Task: estimate the HSE result for the Ni$_8$N (111) surface in Fm$\bar{3}$m, #225 (8.2 Å film).
Answer: maximum atom-resolved spin moment 0.994 μB

Q: What does r²SCAN give for neutral $\mathrm{Va_{H}}$ in Sc$_2$CrH$_6$ in Fm$\bar{3}$m, #225 (36-atom cell) (remark: doubtful: the result may have an error that comes from the set-up or the analysis)?
A: The maximum atom-resolved spin moment is 0.085 μB.

Q: What does r²SCAN+rVV10 give for BaMnCO3F2 in P63/m?
A: The maximum atom-resolved spin moment is 4.301 μB.

Task: estimate the GGA-PBEsol result for a (001) slab of In$_2$HfO$_5$ (about 11 Å thick (on the ordered crystal's own axes), with V for the outermost In) (remark: doubtful).
Answer: maximum atom-resolved spin moment 1.350 μB

Task: estimate the HSE03 result for the (010) surface of Ag3MnF7 in Cm (3.5 Å film).
Answer: maximum atom-resolved spin moment 2.617 μB

Q: What does GGA-PBEsol give for the Ho$_2$O$_3$ (0001) surface in P$\bar{3}$m1, #164 (11.5 Å film) (remark: not the ground state)?
A: The maximum atom-resolved spin moment is 3.857 μB.

Task: estimate the r²SCAN result for neutral $\mathrm{Va_{C}}$ (next to 1 Fe) in Y$_2$FeC$_2$ in C2/m, #12 (30-atom cell).
Answer: maximum atom-resolved spin moment 2.250 μB

Task: estimate the r²SCAN+rVV10 result for Na$_2$H$_2$Ni$_3$P$_2$O$_{10}$ in P$\bar{1}$, #2.
Answer: maximum atom-resolved spin moment 1.689 μB